Computed values

When CeHfO₄ (P2/c, #13) is calculated with HSE06, the calculated band gap is 3.5 eV. When Nb₅Pb₂Te₂Tl (P4/mmm, #123) is calculated with rev-vdW-DF2, the net magnetic moment is 0.0 μB per atom. We ran G0W0@r2SCAN on Sc3TaN4 (P63/mmc) (start: r²SCAN) and found that its quasiparticle weight Z at the Fermi level by G0W0 from r2SCAN is 0.70, its narrowing of the bands at the Fermi level by G0W0 from r2SCAN is -22 % and its occupied bandwidth by G0W0 from r2SCAN is 8.07 eV. We ran r2SCAN on BaMg₂O₇Si₂ (Pnma, #62) and found that its net magnetic moment is 0.0 μB per atom. When AlBeCuO₃ (R3m, #160) is calculated with r2SCAN, the net magnetic moment is 0.0 μB per atom. When Cs₂Ga₄Hf₄Lu₄O₂₁ (P3, #143) is calculated with r2SCANh, the static dielectric constant is 14. We ran G0W0@r2SCAN on Cl₆GeTl₂ (Fm-3m, #225) (start: r²SCAN) and found that its least direct gap by G0W0 from r2SCAN is 4.16 eV and its excess of the least direct gap over the band gap by G0W0 from r2SCAN is 0.18 eV. When Sc₅SiTe₅ (C2/m, #12) is calculated with the bands' velocities (r2SCAN, with PBEsol's spin-orbit correction), the plasma energy in r2SCAN, with any correction for spin-orbit coupling is 2.51 eV.